{"compound": "HfF₄(100) slab", "system": "reaction Hf(CO)* + CO(g) → Hf(CO)2* at a top Hf atom (originally bonded to 6 F), periodic surface cell, 1.52 nm² in area", "method": "RPBE//r2SCAN+rVV10", "remark": "not checked against measurements", "reaction energy of the ligand's uptake [eV]": 0.36}
{"compound": "beta-Si3N4", "space_group": "P63/m", "system": "N on Si's site, net spin 1 μB at charge -2 and 0 μB at charge -3", "method": "DD-r2SCAN", "mass-weighted structural difference ΔQ = (Σ mi ΔR_i²)^½ between charge states -2 and -3 [amu^½ Å]": 2.69, "maximum atomic displacement between charge states -2 and -3 [Å]": 0.49}
{"compound": "2L α-In₂Se₃ (AcBbA/BcCaB, tetrahedral sides inward)", "system": "in-plane lattice strained -1% along both axes, site letters run upward, cations lowercase and anions uppercase", "method": "r2SCAN+rVV10", "remark": "not checked against measurements; a layer's own planes slip at some shifts, so it may keep its form only by symmetry", "E_VBM − E_vac(top) at 0.26 of the way from Γ to M [eV]": -6.639, "projected weight of the highest-energy valence band state on layer 1 from the bottom [%]": 9, "projected weight of the highest-energy valence band state on layer 2 from the bottom [%]": 91, "energy of the conduction band bottom at the zone centre with the top-side vacuum level set to zero [eV]": -5.688, "contribution of layer 1 from the bottom to the conduction band minimum [%]": 49, "contribution of layer 2 from the bottom to the conduction band minimum [%]": 51}
{"compound": "gaseous BCl2(PH3)", "system": "name: dichloro(phosphine)boron", "method": "ωB97M-V//ωB97X-D3(BJ)", "remark": "not checked against measurements", "IE_v [eV]": 6.54, "adiabatic ionisation energy [eV]": 6.08, "electron affinity (vertical) [eV]": 0.19, "EA_adiab [eV]": 0.98, "vertical detachment energy of the anion [eV]": 3.13}
{"compound": "a-InGaZnO₄", "system": "13 non-hydroxyl O atoms (those within 4 Å of the defect) at interstitial H (charge +1; as a hydroxyl; nearest metals Zn at 2.2 Å, Zn at 2.4 Å, Zn at 2.7 Å, In at 2.7 Å and In at 2.9 Å)", "method": "r2SCAN", "remark": "not checked against measurements; a learned potential made the glass; without the cell's charged background, about 0.2 eV higher per unit of positive charge", "average defect-induced change in the initial-state O 1s binding energy of the same atoms [eV]": 0.16}
{"compound": "low-density amorphous form of SiO₂", "system": "one triplet O2 molecule, most stable site in a single supercell, center 3.03 Å from the nearest unperturbed host atom, shortest guest–host distance d(O–O) = 3.07 Å", "method": "PBE0-D3(BJ) on r2SCAN+rVV10 geometries", "remark": "not checked against measurements; the glass is a bond-switching model; the search can miss sites where the gas takes an electron or reacts", "solution energy E_sol (gas-phase reference, negative = bound) [eV]": -0.20}
{"compound": "amorphous In-Ga-Zn oxide (In:Ga:Zn = 1:3:2)", "system": "Ga atom (bonded to 4 O; 3.50 Å from the defect) at an O vacancy holding one H (charge +1; as H on metal; the missing O was bonded to 3 Ga; nearest metals Ga at 1.7 Å, Ga at 2.0 Å, Ga at 2.2 Å, Ga at 3.5 Å and Ga at 3.5 Å)", "method": "LAK on r2SCAN geometries", "remark": "such values missed their lab check; a learned potential made the glass; the sign means little, as η is near 1", "nuclear quadrupole coupling constant C_Q of ⁷¹Ga [MHz]": 18.9}
{"compound": "amorphous In-Ga-Zn-O (In:Ga:Zn = 5:1:6)", "system": "O atom (bonded to 4 Zn; 3.03 Å from the defect) at interstitial H (charge -1; as H on metal; nearest metals Ga at 1.6 Å, Ga at 2.4 Å, Zn at 2.4 Å, Zn at 2.9 Å and In at 3.2 Å)", "method": "LAK on r2SCAN geometries", "remark": "such values missed their lab check; a learned potential made the glass; usually not the lowest form at this charge", "¹⁷O quadrupole coupling C_Q (eQV_zz/h) [MHz]": 4.36}
{"compound": "Cl-terminated Si₀.₅Ge₀.₅(100)-(2×1) (one Cl per dimer atom)", "system": "reaction Cl* + Si2H6 → SiH3* + SiH3Cl, 1.22 nm² of surface per supercell", "method": "r2SCAN+rVV10", "remark": "not checked against measurements; one random arrangement of the alloy", "reaction energy from the separated reactants to the adsorbed products [eV]": -0.68, "reaction energy from the separated reactants to the separated products [eV]": -0.67, "reaction energy for desorption of the gaseous product [eV]": 0.01}
{"compound": "a-Al₂O₃/a-InGaZn₄O₇ interface with a nearby oxygen vacancy", "system": "at a depth of 0.2 Å in amorphous InGaZn₄O₇ from interface 2, with 1 Al, 1 In and 1 Zn nearest neighbors", "method": "HISS", "remark": "one site in one model; a metastable level in HSE06; the same calculation in HSE06 missed its lab check", "E(+1/0) − EV, with EV of amorphous InGaZn₄O₇ [eV]": 2.40}
{"compound": "Al₂Cu", "space_group": "I4/mcm, no. 140", "system": "randomly placed interstitial C atoms, defect-to-lattice-site ratio 2.9:100", "method": "PBEsol", "shortest C–C distance [Å]": 3.23, "minimum C–Cu nearest-neighbor distance [Å]": 2.47, "minimum C–Al nearest-neighbor distance [Å]": 1.94, "shortest Cu–Cu distance [Å]": 2.39, "minimum Cu–Al nearest-neighbor distance [Å]": 2.41, "shortest Al–Al distance [Å]": 2.65}
{"compound": "bixbyite In2O3", "space_group": "Ia-3", "system": "Cu on In's site, charge 0, spin 1, on the In site with 6 O at a mean 2.18 Å, about S6 symmetry, nucleus: In with 6 O at 2.14 to 2.23 Å, 6.36 Å from the atom with the most spin, mean of 6 alike", "method": "DD-PBE0 on HSE06 geometries", "integrated spin magnetization in the atom's Voronoi volume [electrons]": 0.000}
{"compound": "the aqueous cleavage of the Si-O bond of Si(CH3)2F-OSiH3 (a cluster model of a low-k organosilicate) by acid hydrolysis with H3O⁺", "system": "3 further explicit waters, etchant at 1 mol/L, associative path", "method": "r2SCAN-D4/SMD//B3LYP-D4", "remark": "this method missed its lab check; probably too high, as the hydronium must stay beside the bond", "G_rel of the reactant complex (RC) at 25 °C, with the infinitely separated reactants set to zero [kJ mol⁻¹]": 31.5, "first transition-state Gibbs energy referenced to infinitely separated reactants (silicon–oxygen bond formation and 2 hydrogen transfers, 25 °C) [kJ mol⁻¹]": 95.4, "ΔG(separated reactants → product complex) at 25 °C [kJ mol⁻¹]": 48.6}
{"compound": "bare Pt(111)", "system": "reaction Mo(C6H6)2 → C12H11Mo* + H* (by C-H scission), 1.07 nm² cell, gas at 10 Pa", "method": "transition-state theory on r2SCAN+rVV10", "remark": "this method missed its lab check on sticking probabilities; assumes that the H is carried off; crowded by its periodic images; its electronic state is in doubt; the adsorbed molecule has a nearly broken bond", "log10 of the net turnover frequency in s⁻¹ at 150 °C, neglecting competing reactions": -1.7, "log10 of the net turnover frequency in s⁻¹ at 250 °C, neglecting competing reactions": 1.3, "log10 of the net turnover frequency in s⁻¹ at 350 °C, neglecting competing reactions": 3.3, "log10 of the net turnover frequency in s⁻¹ at 450 °C, neglecting competing reactions": 4.0}
{"compound": "gaseous 1,1-dimethylhydrazine (Me2NNH2)", "system": "N atom (bonded to N and 2 C), molecule in isolation", "method": "r2SCAN ΔSCF on r2SCAN+rVV10 geometries", "N 1s ionization potential (IP, relative to vacuum, aligned to one experimental line) [eV]": 405.56, "N 1s XPS peak shift in binding energy, referenced to N with 3 bonded H neighbours in NH₃ vapour [eV]": 0.04, "N 1s binding-energy shift excluding final-state relaxation, relative to N coordinated to 3 H in gaseous NH₃ [eV]": 1.20, "final-state contribution to the N 1s core-level shift relative to N bonded to 3 H in gas-phase NH₃ [eV]": -1.16}
{"compound": "complexation reaction [Si(H₃SiO₄)(OH)₃] + H₄SiO₄ ⇌ [Si(H₃SiO₄)₂(OH)₂] + H₂O in aqueous medium", "system": "ligand, in any protonation state: silicate", "method": "ωB97M-V/SMD//B3LYP-D4 with 12 explicit outer waters plus a DLPNO-CCSD(T) correction found without them", "remark": "not checked against measurements, and ωB97M-V/SMD's mean absolute error on binding constants is 1.8 log units; a structure keeps a stray imaginary mode", "log_10 K (25 °C)": 0.9}